- AgI(110)/InGaSb₂(100) [zincblende (110)] interface: HSE (remark: not checked against measurements) VBO (AgI relative to InGaSb₂) -1.24 eV, CBO (AgI relative to InGaSb₂) 0.91 eV
- Zn₀.₃₁₂₅Cd₀.₂₅Mg₀.₄₃₇₅S/ZnₓCd₁₋ₓS (x = 0.625) heterojunction, coherently strained to (001)-oriented Zn₀.₃₁₂₅Mg₀.₆₈₇₅S: HSE06+SOC CBO (Zn₀.₆₂₅Cd₀.₃₇₅S relative to Zn₀.₃₁₂₅Cd₀.₂₅Mg₀.₄₃₇₅S) -0.242 eV, VBO (Zn₀.₃₁₂₅Cd₀.₂₅Mg₀.₄₃₇₅S relative to Zn₀.₆₂₅Cd₀.₃₇₅S) -0.389 eV, calculated bandgap of Zn₀.₃₁₂₅Cd₀.₂₅Mg₀.₄₃₇₅S 3.363 eV, calculated bandgap of Zn₀.₆₂₅Cd₀.₃₇₅S 2.732 eV
- NaInS₂(101̄4)/Mg₂Ge(111) interface: r²SCAN+rVV10 with HSE06 band edges VBO (NaInS₂ relative to Mg₂Ge) -2.41 eV, CBO (NaInS₂ relative to Mg₂Ge) -0.02 eV
- Fm-3m Pt(110) on C2/c VS4(11-1): r²SCAN+rVV10 shortest nearest-neighbor distance across the interface 2.19 angstrom, interface dipole 0.68 eV
- Fm-3m NiSi2(110) on I4/mmm TiAl3(112): r²SCAN+rVV10 separation work 2.72 J/m2, shortest nearest-neighbor distance across the interface 2.46 angstrom, contact potential difference Φ(NiSi₂) − Φ(TiAl₃) 0.48 eV
- Ti-terminated Mn5Si3-structured Ti₅Si₃(0001)/Cd(0001) interface: r²SCAN+rVV10 ideal work of separation (W_sep) 2.45 J/m2, adhesion work (no more than twice the surface energy of the metal) 0.92 J/m2, angle of contact 0 °, interfacial distance 1.81 angstrom
- A-type sesquioxide-structured La₂O₃(0001)/Rh(001) interface: r²SCAN+rVV10 interfacial distance 1.69 angstrom
- CuAl(001) on KNbO₃(010): r²SCAN+rVV10 shortest nearest-neighbor distance across the interface 1.75 angstrom, interface dipole -0.28 eV
- Pm-3m LuMg(110) on Pnma YAlO3(100): r²SCAN+rVV10 shortest nearest-neighbor distance across the interface 2.12 angstrom, interface dipole 1.19 eV
- InₓGa₁₋ₓAs (x = 0.1875)/Ge heterojunction, coherently strained to (110)-oriented GaAs: HSE06+SOC (remark: this method failed a lab check: barrier for electrons) CBO (Ge relative to In₀.₁₈₇₅Ga₀.₈₁₂₅As) 0.117 eV
- Co₂Si(001) on Te(101̄0): r²SCAN+rVV10 (remark: this method failed a lab check: work of separation) separation work 2.17 J/m2
- Er/ZnTe(001) metal-semiconductor junction: r²SCAN with HSE06 band edges (remark: this method failed a lab check: a barrier's change between two contacts on one III–V crystal; this method failed a lab check: a barrier's change between two nitrides or other such compounds on Si or Ge; 4f levels left out) electron Schottky barrier 0.77 eV, hole Schottky barrier 1.19 eV
- I41/amd YSi2(101) on P63/mmc BaAgSb(10-12): r²SCAN+rVV10 (remark: this method failed a lab check: work of separation) separation work 1.13 J/m2
- Hg₀.₁₂₅Mg₀.₈₇₅S₀.₇₅Te₀.₂₅/InP heterojunction, coherently strained to (110)-oriented InP: HSE06+SOC (remark: this method failed a lab check: barrier for electrons) CBO (InP relative to Hg₀.₁₂₅Mg₀.₈₇₅S₀.₇₅Te₀.₂₅) -0.284 eV
- monoclinic Al₂O₃(100) on SrRuO₃(010): r²SCAN+rVV10 (remark: an idealized interface; this method failed its lab check) inverse interfacial capacitance density at fixed ionic positions 2.4 m²/F, frozen-ion interfacial contribution to the equivalent oxide thickness 0.8 angstrom
- InAs₁₋ₓPₓ (x = 0.9375)/In₀.₅Al₀.₄₃₇₅Ga₀.₀₆₂₅As heterojunction, coherently strained to (001)-oriented InP: HSE06+SOC CBO (In₀.₅Al₀.₄₃₇₅Ga₀.₀₆₂₅As relative to InAs₀.₀₆₂₅P₀.₉₃₇₅) 0.158 eV, VBO (InAs₀.₀₆₂₅P₀.₉₃₇₅ relative to In₀.₅Al₀.₄₃₇₅Ga₀.₀₆₂₅As) -0.165 eV, calculated bandgap of InAs₀.₀₆₂₅P₀.₉₃₇₅ 1.309 eV, calculated bandgap of In₀.₅Al₀.₄₃₇₅Ga₀.₀₆₂₅As 1.303 eV
- amorphous SiO₂/largely crystalline HfO₂ with a layer of Sr-La oxide containing 75% Sr and 25% La: r²SCAN (remark: a learned potential made the glass) ΔVt -1.017 V, thickness gain 2.643 angstrom, ΔE per cation vs. crystalline oxide -0.942 eV
- Y₃Si₅/InP(110) metal-semiconductor junction: r²SCAN with HSE06 band edges (remark: this method failed a lab check: a barrier's change between two contacts on one III–V crystal; this method failed a lab check: a barrier's change between two nitrides or other such compounds on Si or Ge) electron Schottky barrier -0.07 eV, hole Schottky barrier 1.41 eV
- substitutional S on Ge or Si sites at the Si₀.₅Ge₀.₅/Si(001) interface, 1.69×10¹⁴ per cm²: r²SCAN (remark: the alloy is an ordered stand-in) segregation energy from bulk Si -0.03 eV, E(solute at interface) − E(solute in bulk Si₀.₅Ge₀.₅) -0.04 eV, energy to move the dopant from the silicon interior to the Si₀.₅Ge₀.₅ interior 0.02 eV
- Ca₃PN(110) on ZrOS(110): r²SCAN+rVV10 separation work 1.25 J/m2, shortest nearest-neighbor distance across the interface 1.90 angstrom, interface dipole -2.05 eV
- LiBr(100)/Ta₂O₅(110) interface: r²SCAN+rVV10 with HSE06 band edges VBO (LiBr relative to Ta₂O₅) 0.96 eV, CBO (LiBr relative to Ta₂O₅) 2.41 eV
- MgGeP₂ in I4̄2d: HSE calculated E_g^SOC 2.09 eV; vs measured: MgGeP2 (sphalerite, F-43m): band gap = 2.0 eV
- ilmenite-type CaSnO₃(0001)/SrGa₄O₇(100) interface: r²SCAN+rVV10 with HSE06 band edges VBO (CaSnO₃ relative to SrGa₄O₇) -0.63 eV, CBO (CaSnO₃ relative to SrGa₄O₇) -0.20 eV
- orthorhombic SrZrO₃(010) on Rh(100): r²SCAN+rVV10 (remark: it rests on a soft mode; this method missed its lab check) film's static dielectric constant along the surface normal 34.6
- Fm-3m Ba2MgWO6(100) on I4mm BaSrTi2O6(110) [perovskite (100)]: r²SCAN+rVV10 with HSE06 band edges VBO (Ba₂MgWO₆ relative to BaSrTi₂O₆) -0.47 eV, CBO (Ba₂MgWO₆ relative to BaSrTi₂O₆) 0.51 eV
- ZrO₂ with a crystalline V₃ZrC₄ overlayer: r²SCAN (remark: a learned potential made the glass; this method failed its lab check) effective gate work function φ_m,eff 4.394 eV
- TaRu/β-Ga₂O₃(010) metal-semiconductor junction: r²SCAN with HSE06 band edges (remark: this method failed its lab check) electron Schottky barrier 0.13 eV, hole Schottky barrier 4.06 eV
- InN(101̄0)/hexagonal GaN(112̄0) interface: HSE (remark: this method missed its lab check) VBO (InN relative to GaN) 0.63 eV, CBO (InN relative to GaN) -1.90 eV; vs measured: the interface of GaN with InN: conduction band offset = 2 eV (GaN's edge is the higher, film, nonpolar a-plane, from measured valence offset and known gaps, photoemission plus band gaps); the interface of GaN with InN (wurtzite): valence band offset = 1.05 eV (InN's edge is the higher, X-ray photoemission)
- Al₂O₃/GaSb(001) insulator-semiconductor interface: r²SCAN with dielectric-dependent hybrid r²SCAN band edges (remark: a learned potential made the glass; this method failed its lab check) VBO (barrier for holes from GaSb into Al₂O₃) 4.93 eV, IPE barrier Φ_e 2.44 eV
- Ti₂Ga/SiGe(110) metal-semiconductor junction: r²SCAN with HSE06 band edges (remark: this method failed its lab check) electron Schottky barrier 0.50 eV, hole Schottky barrier 0.53 eV
- La₀.₆Hf₀.₄O₁.₇/InAlAs₂ insulator-semiconductor interface: r²SCAN (remark: a learned potential made the glass; this method failed its lab check) dielectric layer mass density 7.207 g/cc, ε_inf (insulator) 4.134
- Nb₂Se/SiGe(110) metal-semiconductor junction: r²SCAN interfacial energy 0.77 J/m2